Task: estimate the r2SCAN+rVV10 result for TaMoS4 (Pmmn) (remark: doubtful).
Answer: density of states N(E) averaged over approximately E_F ± 0.4 eV 0.381 states/eV per atom

Q: What does optB88-vdW give for Al6As5P (Cm) (remark: doubtful: it includes the strain energy of another functional's geometry)?
A: The formation energy referenced to the F-43m phases of AlP and AlAs is 2.424 meV atom⁻¹.

Task: estimate the PBE result for the (010) facet of chalcostibite CuS2Sb (No. 62) (3.8 Å thick film).
Answer: avg. NN distance r_NN 2.276 Å, vertical distance between the film's topmost and bottommost nuclei 2.214 Å and minimum atomic pair distance r_min 2.227 Å

Q: What does PBEsol give for Ni8Ag2Cu2Sn3Sb (I4/mmm)?
A: The formation energy from the elements is -0.13 eV/atom.

Q: What does PBE give for the (100) surface of Sc3Al2N5 (C2/m) (6.9 Å film)?
A: The surface energy per unit area is 1.70 J/m^2.

Q: What does PBEsol give for C3MoN3Nb2Ta2W (No. 8)?
A: The mean atomic volume is 10.4 Å3/atom.

Task: estimate the WC result for the (11-20) facet of As4Ga5Sb (No. 160) (6.1 Å thick film).
Answer: ionization potential (IP) 4.89 eV

Q: What does LDA give for an ultrathin sheet of MoNbS4 (No. 8) (1-layer)?
A: The work function is 6.27 eV.